DFT results

Within r²SCAN+rVV10, Ba₂(OH)₃I (P6̄2m, no. 189) is found to have an energy above competing phases of 11 meV/atom.